rev-vdW-DF2 run on Mo(110) (clean surface), ordered monolayer of the amine C4H11N (R-NH2 → RNH2*, R = butyl), surface density 3.58 molecules per nm², 1 in each cell (remark: this kind of calculation missed its lab check) finished: monolayer thickness (from the uncoated surface's top atom to the molecules', not counting H) = 5.3 Å
rev-vdW-DF2 run on pristine (101) face of TiO₂ in the anatase structure, ordered monolayer of the thiol C11H22S (R-SH → RS* + H*, R = undec-10-enyl, H* on a surface anion), surface density 5.17 molecules per nm², 2 in each cell (remark: this kind of calculation missed its lab check; protons moved, so the layer isn't quite the equation's product) finished: monolayer thickness (from the uncoated surface's top atom to the molecules', not counting H) = 13.9 Å
rev-vdW-DF2 run on Ir(111) (clean surface), ordered monolayer of the thiol C12H26S (R-SH → RS* + ½ H2, R = dodecyl), surface density 4.49 molecules per nm², 2 in each cell (remark: this kind of calculation missed its lab check) finished: monolayer thickness (from the uncoated surface's top atom to the molecules', not counting H) = 14.1 Å
rev-vdW-DF2 run on bare Co(0001), ordered monolayer of the alkyne C10H18 (R-C≡CH → RCC* + ½ H2, R = octyl), 4.76 molecules per nm², 1 per cell (remark: this kind of calculation missed its lab check) finished: monolayer thickness (from the uncoated surface's top atom to the molecules', not counting H) = 9.8 Å
rev-vdW-DF2 run on H/Si(111) (1 ML, on-top sites), ordered monolayer of the alkene C8H8 (Si-H* + R-CH=CH2 → Si-CH2CH2R*, R = phenyl), surface density 3.13 molecules per nm², 2 in each cell (remark: this kind of calculation missed its lab check) finished: monolayer thickness (from the uncoated surface's top atom to the molecules', not counting H) = 6.9 Å
rev-vdW-DF2 run on Al₂O₃(0001) (α phase, clean surface), ordered monolayer of the phosphonic acid C8H19O3P (R-PO(OH)2 → RPO3H* + H*, R = octyl, H* on a surface anion), surface density 5.11 molecules per nm², 1 in each cell (remark: this kind of calculation missed its lab check; protons moved, so the layer isn't quite the equation's product; includes a rearrangement of the surface) finished: monolayer thickness (from the uncoated surface's top atom to the molecules', not counting H) = 11.7 Å
rev-vdW-DF2 run on bare Cu(100), ordered monolayer of the thiol C6H6S (R-SH → RS* + ½ H2, R = phenyl), 3.94 molecules per nm², 2 per cell (remark: this kind of calculation missed its lab check; without the metal adatoms that real thiolates bind) finished: monolayer thickness (from the uncoated surface's top atom to the molecules', not counting H) = 6.0 Å
rev-vdW-DF2 run on adsorbate-free TiN(100), ordered monolayer of the thiol C10H5F17S (R-SH → RS* + ½ H2, R = 1H,1H,2H,2H-perfluorodecyl), surface density 3.74 molecules per nm², 2 in each cell (remark: this kind of calculation missed its lab check) finished: monolayer thickness (from the uncoated surface's top atom to the molecules', not counting H) = 15.0 Å